First-principles data

Hg2InGa3Se8 (C2) was studied in PBEsol, where its effective mass of electrons equals 0.10 m0.

Within mBJ, thenardite (sodium sulphate) (Fddd, #70) is found to have a calculated bandgap energy of 9.16 eV.